Calculated properties

compound	space group	case	theory	remark	result
RbLa2TlSe4	P-6m2	-	GGA-PBEsol	-	hole mass (harmonic mean over directions) 0.942 m_e
V2MoO8	Cmm2	-0.75% uniaxial strain along [100]	GGA-PBEsol	-	hole mass (harmonic mean over directions) 1.967 m_e; energy relative to the unstrained cell 0.476 meV/atom; uniaxial stress, positive in tension -1.562 GPa
ScBiS3	#161	-2% (0001) biaxial strain	HSE06	doubtful: two programs disagree under PBEsol	hole mass (harmonic mean over directions) 0.939 m_e
K2NaLaF6	#87	-0.75% (001) biaxial strain	r²SCAN	doubtful	hole mass (harmonic mean over directions) 3.623 m_e